* protolytic ligand substitution of Al(CH₃)₂Cl(g) with (CH₃)₃CNH₂(g) that produces Al((CH₃)₃CNH)(CH₃)₂(g) and releases HCl(g): ωB97X-D3(BJ) new Al–N bond length in the first product 1.78 Å, MBO of the newly formed Al–N bond in product 1 1.21, charge on Al in the first product from Hirshfeld population analysis 0.56 e, length of the newly formed H–Cl bond in the second product 1.28 Å, Mayer bond order (MBO) of the newly formed H–Cl bond in the second product 0.99
* the transition state in the aqueous cleavage of the Al-N bond of AlCl2(H2O)-NHAl(OH)2(H2O) (a cluster model of AlN) by OH⁻, 3 further explicit waters, etchant at 1 mol/L, hydrolysis; at this point: Al-N breaks: B3LYP-D4/C-PCM Al–N distance to the leaving group 3.077 Å, imag. freq. (abs. value) 90 cm-1
* product complex of the gas-phase ligand exchange Ta((CH3)3CN)(N(CH3)2)3 + Al(CH3)3 → Ta((CH3)3CN)(N(CH3)2)2(CH3) + Al(N(CH3)2)(CH3)2, spin multiplicity 1: ωB97X-D3(BJ) Al–N separation for the bond created by the reaction 1.94 Å, Mayer bond order for the aluminum–nitrogen bond established in the course of the reaction 0.61
* the product complex of the gas-phase ligand exchange Co(Me-amd)2 + AlCl3 → Co(Me-amd)Cl + Al(Me-amd)Cl2, quartet; Me-amd: N,N'-dimethylacetamidinate: ωB97X-D3(BJ) Al–N separation for the bond created by the reaction 1.87 Å, Mayer bond order for the aluminum–nitrogen bond established in the course of the reaction 0.90
* the reactant complex of the gas-phase ligand exchange Hf(N(CH3)2)4 + Al(CH3)2Cl → Hf(N(CH3)2)3Cl + Al(N(CH3)2)(CH3)2, singlet: ωB97X-D3(BJ) Al–N separation for the bond created by the reaction 1.94 Å, Mayer bond order for the aluminum–nitrogen bond established in the course of the reaction 0.56
* Rh (Fm-3m), Al-N pair (Al on Rh's site and interstitial N), 108-site supercell: DFT (r2SCAN) pair separation r(Al–N) for the most stable structure identified 3.38 Å